DFT results

At the r2SCAN-D4/SMD//B3LYP-D4 level, the cleavage of the Si–O bond in the Sn silicate model cluster SiF3-OSn(OH)3 by aqueous HF (3 further explicit waters, etchant at 1 mol/L, associative path) (remark: this method missed its lab check; the change with temperature is unreliable; the metal has fewer neighbors than in many solids, so may react far more easily than its film; the metal may hold too few waters; forms with a further bridge, which can be much lower, were left out) shows a log10 of the Eyring rate per bond in s⁻¹ (80 °C, 1 mol/L of etchant) of 8.7.
According to r2SCAN, a Mg–vacancy defect pair (Mg_In–Va_In) in cubic In2O3 (on the In site with 6 O neighbours at a mean 2.18 Å and the In site with 6 O neighbours at a mean 2.19 Å, net spin 4 μB at charge +2 and 3 μB at charge +1) (remark: the same atoms are lower as another defect; one charge would lose its carrier to a band; from an extrapolated curve; such barriers missed their lab check, and real ones can be far lower) has a classical capture barrier from the configuration-coordinate curves (electron capture at charge +2) of 0.92 eV and a Marcus capture barrier (electron capture at charge +2) of 1.42 eV.
According to PBEsol, Bi_2/m-HfO2(-111) with 2.3 terminal OH/nm² and 2.3 bridging OH/nm² (unreacted with the surface) (remark: the same calculation in r2SCAN+rVV10 missed its lab check) has an energy of the heaped or upright form less the flat-lying form of 0.42 eV.
According to PBEsol on HSE06 geometries, a substitutional Ag impurity at the Si site (Ag_Si) in 4H-SiC [No. 186] (4H polytype, charge -1, spin 1, on the hexagonal site of Si, about C3v symmetry, nucleus: Ag with 4 C at 2.13 to 2.15 Å, part of the defect, 2.14 Å from the atom with the most spin) (remark: transition-metal guests' couplings missed their lab check; the orbital term is left out, and may be large) has an axial ¹⁰⁷Ag hyperfine coupling b (A∥ = a + 2b) of 9.97 MHz.
At the rev-vdW-DF2 level, the band of the antisymmetric C-H stretch of CH2 bonded to C and Ru (2 modes per cell) at the reacting site after the step Ru(dmbd)(CO)3 → Ru(dmbd)(CO)2* + CO* (dmbd = 2,3-dimethylbutadiene) on clean W(110) (1.1 nm² cell) (remark: such values missed their lab check in r2SCAN+rVV10; the product may have lower forms) shows a harmonic wavenumber (intensity-weighted mean) of 3117 cm-1.
At the r2SCAN+rVV10 level, a dangling bond of N3≡Ga• type near the Al0.25Ga0.75N(0001)/Al2O3 interface (0.9 Å into the Al0.25Ga0.75N from interface 1, the Ga face, (0001), of Al0.25Ga0.75N against Al2O3, total charge 0, reaction: Ga• + HCl → Ga-Cl + H) (remark: one path at one site in one model; not checked against measurements) shows a reaction energy from separated reactants to separated products of 1.21 eV.
At the HSE06-D3(BJ)//r2SCAN+rVV10 level, the etch step (*Ge)2GeBr2 + H2O(g) → (*Ge)GeBr2(OH) + *GeH (H2O breaking the Ge-Ge back bond; once the site has reacted with 1 Br2) on Ge(111):Br with one Br per top Ge (1.25 nm² cell) (remark: r2SCAN+rVV10 missed its lab check on barriers; a barrierless path may exist; a higher saddle may lie on the way; an adsorbed atom starts beneath the surface; includes the strain of a crowded layer; its electronic state is in doubt; other bonds change too; the saddle covers only a later part of the step) shows an activation barrier (from the start of the path) of 0.80 eV and a transition-state energy (relative to the separated reactants) of -0.94 eV.
According to r2SCAN+rVV10 + harmonic transition-state theory on rescaled r2SCAN geometries and vibrations, C migration by the interstitial mechanism in Ag [Fm-3m] (under 1 bar each of CH4 and H2, as if the solution stayed dilute and no compound formed) (remark: the same calculation in r2SCAN missed its lab check on diffusivities) has a log10 of the permeability in atoms/(m s) (100 °C) of -49.2, a log10 of the permeability in atoms/(m s) (400 °C) of -14.3 and a log10 of the permeability in atoms/(m s) (800 °C) of 2.1.
According to r2SCAN on HSE06 geometries, a Cl–Ga defect pair (Cl_O–Ga_Zr) in m-ZrO2 (charge -1, spin 1/2, on the O site with 3 Zr at a mean 2.09 Å, about C1 symmetry, nucleus: Zr with 7 O at 2.03 to 2.32 Å, 3.97 Å from the atom with the most spin) (remark: hardly checked against measurements for such a metal; this charge is never the stable one; much of the isotropic part may be the PAW potential's error; the isotropic part is numerically unsure by about 3 MHz; the orbital term is left out, and may be large; the isotropic part lacks core polarization; in a test radical the isotropic part was over 25% off the all-electron value) has an isotropic ⁹¹Zr hyperfine coupling a of 5.50 MHz.
According to HSE06, free-standing single layer of 1T-SnS2 with one adsorbed chromium atom (remark: a further charge may be stable) has a highest stable charge of 2 e and a lowest stable charge of 0.00 e.
At the LDA level, a CuInP2S6-type monolayer of AgScP2S6 (relaxed from a polar start, dipole pointing up) (remark: the same calculation in r2SCAN+rVV10 missed its lab check; it has no polar well) shows a height of the mobile cation above the layer's middle of 0.001 Å.
At the r2SCAN on HSE06 geometries level, a P–Be defect pair (P_N–Be_i) in α-GaN (charge +1, spin 1/2, about Cs symmetry, nucleus: Be with 2 N at 1.73 Å, 1 P at 2.09 Å and 5 Ga at 2.23 to 2.42 Å, part of the defect and with the most spin) (remark: this charge is never the stable one) shows an isotropic ⁹Be hyperfine coupling a of -71.6 MHz, an axial ⁹Be hyperfine coupling b (A∥ = a + 2b) of -4.14 MHz, a quadrupole coupling eQVzz/h of ⁹Be of 0.41 MHz and a net spin on the atom (in its Voronoi cell) of 0.323 electrons.